First-principles data

## amorphous indium gallium oxide with an atomic In:Ga ratio of 1:5, Ga atom (bonded to 4 O; 3.50 Å from the defect) at an O vacancy (charge +2; the missing O was bonded to 3 Ga; nearest metals Ga at 1.8 Å, Ga at 1.9 Å, Ga at 3.3 Å, Ga at 3.5 Å and Ga at 3.6 Å)
r²SCAN results
remark: such values missed their lab check; a learned potential made the glass; includes a lasting rearrangement of the glass
⁷¹Ga quadrupolar coupling constant C_Q: 26.3 MHz
quadrupolar asymmetry parameter ηQ: 0.40

## amorphous gallium zinc oxide with an atomic Ga:Zn ratio of 2:1, Ga atom (bonded to 4 O; to 5 O without the defect; 3.70 Å from the defect) at interstitial H (charge +1; as a hydroxyl; nearest metals Ga at 2.4 Å, Ga at 2.5 Å, Zn at 2.5 Å, Ga at 2.6 Å and Ga at 3.4 Å)
LAK on r2SCAN geometries results
remark: such values missed their lab check; a learned potential made the glass; includes a lasting rearrangement of the glass
⁷¹Ga quadrupolar coupling constant C_Q: 19.6 MHz

## amorphous gallium zinc oxide with an atomic Ga:Zn ratio of 5:1, Ga atom (bonded to 4 O; 2.50 Å from the defect) at an O vacancy (charge +2; the missing O was bonded to 2 Ga and 1 Zn; nearest metals Ga at 1.8 Å, Zn at 2.4 Å, Ga at 2.5 Å, Ga at 3.2 Å and Ga at 3.5 Å)
r²SCAN results
remark: such values missed their lab check; a learned potential made the glass
⁷¹Ga quadrupolar coupling constant C_Q: -22.1 MHz
quadrupolar asymmetry parameter ηQ: 0.14

## non-crystalline Ga2O3, Ga atom (bonded to 6 O; 3.96 Å from the defect) at an O vacancy with one H 3.0 Å away (charge -1; as H on metal; the missing O was bonded to 3 Ga; the metals nearest to the vacant site are Ga at 1.0 Å, Ga at 1.8 Å, Ga at 2.5 Å, Ga at 3.0 Å and Ga at 3.2 Å)
LAK on r2SCAN geometries results
remark: such values missed their lab check; a learned potential made the glass; metals trap two of the electrons; includes a lasting rearrangement of the glass
⁷¹Ga quadrupolar coupling constant C_Q: 15.9 MHz

## amorphous indium gallium oxide with an atomic In:Ga ratio of 1:2, Ga atom (bonded to 4 O; 3.71 Å from the defect) at interstitial H (charge -1; as H on metal; nearest metals In at 1.9 Å, In at 2.0 Å, Ga at 3.2 Å, Ga at 3.2 Å and In at 3.5 Å)
HSE06 on r2SCAN geometries results
remark: such values missed their lab check; a learned potential made the glass; usually not the lowest form at this charge; includes a lasting rearrangement of the glass
⁷¹Ga quadrupolar coupling constant C_Q: 23.4 MHz

## amorphous Ga-Zn oxide (Ga:Zn = 1:1), Ga atom (neighbours O at 1.85, 1.92 and 1.96 Å; H at 1.54 Å; nearest metal Ga at 2.91 Å; 1.54 Å from the defect) at interstitial H (charge -1; as H on metal; nearest metals Ga at 1.5 Å, Zn at 2.8 Å, Zn at 2.9 Å, Ga at 3.1 Å and Ga at 3.2 Å)
r²SCAN results
remark: such values missed their lab check; a learned potential made the glass; usually not the lowest form at this charge
⁷¹Ga quadrupolar coupling constant C_Q: -38.1 MHz
quadrupolar asymmetry parameter ηQ: 0.37